Calculated properties

AlInGa₂N₂As₂ (Pc, no. 7), superlattice with 2/2 periodicity; PBE; heat of formation: -0.23 eV/atom
Ta3Nb3As2P4 (Imm2), 1 + 1 superlattice; SevenNet-0 (machine-learned potential); heat of formation: -0.79 eV/atom
Hf₂S₂TeSe (P3m1, no. 156); PBEsol (remark: doubtful: it includes the strain energy of another functional's geometry); heat of formation: -1.34 eV/atom
CdHg₂Zn₃Se₆ (Cm, no. 8); MACE-MPA-0 (machine-learned potential); heat of formation: -0.51 eV/atom
TiTaNbC₃ (P3m1, no. 156); PET-OMat-S (machine-learned potential); heat of formation: -0.71 eV/atom
Mg₂CdZnSe₂S₂ (C2/m, no. 12), superlattice with 2/2 periodicity; MACE-MPA-0+D3(BJ) (machine-learned potential); heat of formation: -0.98 eV/atom
TaWMo₄ (Cmmm, no. 65), superlattice with 1/1 periodicity; LAK (remark: doubtful: it includes the strain energy of another functional's geometry); heat of formation: -0.02 eV/atom
PbSnSSe (R3m, no. 160); PBEsol; heat of formation: -0.49 eV/atom
Cu₂OS (P4̄m2, no. 115); MS2 (remark: doubtful: it includes the strain energy of another functional's geometry); heat of formation: -0.23 eV/atom
NbGa₃ (I4/mmm, no. 139); PBEsol (remark: doubtful: it includes the strain energy of another functional's geometry); heat of formation: -0.37 eV/atom
Ni₄GaGeAl₂ (P4/mmm, no. 123), superlattice with 1/1 periodicity; MACE-MPA-0 (machine-learned potential) (remark: doubtful: it relaxed to a cell whose proportions differ from the given one's by over 8%); heat of formation: -0.44 eV/atom
Mn₂Cd₂AsPI₂ (P3m1, no. 156), superlattice with 1/1 periodicity; r2SCAN+rVV10 (remark: doubtful: it includes the strain energy of another functional's geometry); heat of formation: -0.34 eV/atom